Task: estimate the RPBE//rev-vdW-DF2 result for SiH3Cl adspecies on the Si termination of tetragonal MoSi2(112) (remark: the same calculation in rev-vdW-DF2 missed its lab check).
Answer: ΔE_ads (negative for stable adsorption) 0.14 eV and ΔE_form with SiH4, HCl and H2 gases as the energy reference -0.54 eV

Task: estimate the PBEsol on HSE06 geometries result for a complex of a W substitutional on In and a vacancy on the Zn sublattice in GaInO4Zn (#10) (Ga and Zn ordered in rows, charge +2, spin 1/2, on the In site with 6 O at a mean 2.19 Å, about C1 symmetry, nucleus: W with 7 O at 1.80 to 2.38 Å, part of the defect, 4.26 Å from the atom with the most spin) (remark: transition-metal guests' couplings missed their lab check; not fully relaxed; the PAW potential made test molecules' isotropic parts too large; the isotropic part lacks core polarization).
Answer: ¹⁸³W Fermi contact coupling a_iso -0.09 MHz

Q: What does RPBE//r2SCAN+rVV10 give for the reaction HF(g) → HF(surface, split or whole) on hydroxylated rutile SnO2(110), with 4.7 terminal OH and 4.7 bridging OH per nm², after adsorbing 3.1 HF per nm² (1.29 nm² supercell) (remark: not checked against measurements; sensitive to the slab's thickness)?
A: The mean energy of reaction for building up this coverage from zero is -0.72 eV and the average ΔE of reaction over the coverage range from 1.6 per nm² to the present coverage is -0.76 eV.

Task: estimate the B2GP-PLYP-D3(BJ)//ωB97X-D3(BJ) result for the gas-phase dissociative ionization e⁻ + YCp3 → YCp2 + Cp⁺ + 2 e⁻ (remark: not checked against measurements).
Answer: thermochemical onset at 0 K 12.43 eV

Q: What does HISS give for Sr on Hf's site next to interstitial H in monoclinic HfO2 (P21/c) (net spin 0 μB at charge +1 and 1 μB at charge 0) (remark: one charge is never the lowest (negative U); the host also self-traps holes; from an extrapolated curve; such barriers missed their lab check, and real ones can be far lower)?
A: The Marcus barrier for hole capture in charge state 0 is 0.35 eV.

Q: What does a mean-field microkinetic model on rev-vdW-DF2 (worse than guessing on published processes) give for Rh(C2H4)2(acac)/CH3CH2I thermal ALD of Rh on Rh(111) with an additional H2 pulse at the end of each cycle (doses: 10 Pa for 2 s then 100 Pa for 10 s then 100 Pa for 10 s, with 5 s purges, acac: acetylacetonate) (remark: this model missed its lab check; the model has no sink for the precursor's carbon, so any that stays limits growth; no sign that the precursor is stable; the precursor may go on decomposing, so the real window may end far lower; the film may be impure; by-products leave only because the model's crowding weakens their binding; the window has gaps)?
A: The T_max of the ALD window (temperature scan from 50 to 400 °C) is 400 °C.

Q: What does r²SCAN give for Cl at an interstitial site in AsGa (ground-state configuration along the migration path) (remark: a rival form or path lies close; this method missed its lab check)?
A: The algebraically smallest eigenvalue of Pij, the elastic dipole tensor, in the +1 charge state with EF at the valence-band edge (positive if the crystal expands) is 6.7 eV, the elastic dipole tensor, middle principal component, q = +1, EF at VBM, positive if the defect expands the lattice is 7.0 eV and the elastic dipole tensor, max. principal value (q = +1, EF at VBM, > 0 for expansion) is 23.3 eV.

Q: What does LDA give for rutile TiO2 ((001) film strained 50% of the way to the lattice of RhO2, space group P42/mnm) (remark: not checked against measurements)?
A: The E(strained) − E(stress-free) is 13.8 meV per formula unit, the mean in-plane stress σ∥ (tension positive) is -5.6 GPa and the ε_biaxial (positive in tension) is -1.35 %.

Q: What does r²SCAN give for In at the Cu(111)/TiN(111) coincidence interface with N-terminated TiN (0.66 nm² of interface per solute atom, surface cell ratio 4:3, relative rotation 30°, residual TiN strain -2.4% / -2.4%) (remark: not checked against measurements; an idealized interface, with no sites tried inside the TiN)?
A: The solute segregation energy to the free TiN fracture surface relative to a substitutional site in bulk Cu (negative if bound) is -1.89 eV.

Task: estimate the rev-vdW-DF2 result for the reaction Al(Cp)* → Al* + (Cp)* on Al-terminated θ-CuAl2(001) precovered with 10.9 Al per nm² (supercell area of 1.46 nm²) (remark: this method missed its lab check on clean surfaces' barriers; an adsorbed state may be short-lived).
Answer: reverse activation barrier from the separately adsorbed products 0.72 eV

Task: estimate the ωB97M-V//ωB97X-D3(BJ) result for the gas-phase dissociative ionization e⁻ + InMe2(OtBu) → InMe(OtBu)⁺ + CH3 + 2 e⁻ (remark: not checked against measurements).
Answer: thermochemical onset at 0 K 8.97 eV

Task: estimate the PBEsol on rescaled r2SCAN geometries result for a free-standing 0.87 nm diameter [100] nanowire of Ag (Fm-3m) (14 atoms per repeat, 300 K, current along the wire) (remark: not checked against measurements).
Answer: ballistic conductance Gb 6.77 G₀, ballistic Landauer conductance per cross-sectional area G/A 0.913 ×10¹⁵ S/m², ballistic conductance per area normalized to the bulk value 1.05 and CRTA conductivity divided by the bulk value at identical τ 0.775

Q: What does RPBE-D3//r2SCAN+rVV10 give for P(OMe)3 adsorbed on hydroxylated α-Al2O3(0001), with 15.3 bridging OH per nm² (molecular adsorbate, areal density 0.73 nm⁻²) (remark: not checked against measurements)?
A: The binding energy to the surface (negative if bound) is -0.82 eV.

Q: What does PBE0-D3(BJ)//ωB97X-D3(BJ) give for the removal of one hydrogen atom from an isolated CF3COOH molecule to leave CF3CO2 (parent molecule: trifluoroacetic acid) (remark: not checked against measurements)?
A: The bond dissociation energy (BDE) at 0 K is 4.59 eV.

Task: estimate the LDA result for wurtzite-type AlN with scandium substituted on 16.7% of the cation sites (biaxially strained (0%) (0001) film, single Al40Sc8N48 SQS, coherent polarization reversal through the layered hexagonal phase) (remark: the same calculation in r2SCAN+rVV10 missed its lab check; real films switch at far lower fields).
Answer: intrinsic Ec from the steepest slope of the path (forward) 28.0 MV/cm and intrinsic Ec from the steepest slope of the path (backward) 28.1 MV/cm

Q: What does B2GP-PLYP-D3(BJ)//ωB97X-D3(BJ) give for the gas-phase dissociative ionization e⁻ + nHexNH2 → CH3CH2CH2CH2CH2CH2NH⁺ (rearranged) + H + 2 e⁻ (parent molecule: hexylamine) (remark: this method's mean absolute error is over its lab check's limit)?
A: The thermochemical onset at 0 K is 9.23 eV.